compound	case	functional	remark	result
aqueous-phase ligand substitution step [RuO(H2O)5]²⁺ + HF ⇄ [RuF(OH)(H2O)4]²⁺ + H2O	-	LC-ωPBE-D3(BJ)/SMD//B3LYP-D4 with no outer waters	not checked against measurements, and ωB97M-V/SMD's mean absolute error on binding constants is 8.1 log units	logarithm of the equilibrium constant (log_10 K) at 25 °C -0.9
amorphous In-Ga-Zn oxide (In:Ga:Zn = 2:1:2)	O atom (bonded to 1 In and 3 Zn; 3.71 Å from the defect) at an O vacancy (charge 0; the missing O was bonded to 2 In and 2 Zn; nearest metals In at 2.0 Å, In at 2.2 Å, Zn at 2.6 Å, Zn at 3.1 Å and In at 3.7 Å)	r²SCAN	such values missed their lab check; a learned potential made the glass; it may ionize in a larger cell	oxygen-17 quadrupolar coupling C_Q 2.18 MHz; EFG tensor asymmetry 0.81
isolated Al atom on defective free-standing ML 1H-MoTe2 (one V_Te, upper Te sublayer)	-	r2SCAN+rVV10	not checked against measurements	through-sheet diffusion barrier from above, starting at the landing site 3.22 eV; through-layer migration barrier for an atom landing on the lower face, relative to its landing site 1.15 eV
c-elemental silicon	F–Au defect pair (F_{i}–Au_{Si}), charge -1, C1 but nearly Cs symmetry, atom: the defect's F, with 1 Si as neighbours	r²SCAN	-	largest eigenvalue of the on-site force-constant matrix (all other atoms held fixed) 28.6 eV/Å²; intermediate principal value of the onsite force-constant tensor Φii (all other atoms clamped) 2.54 eV/Å²; lowest eigenvalue of the single-atom Hessian (all other atoms frozen) 1.16 eV/Å²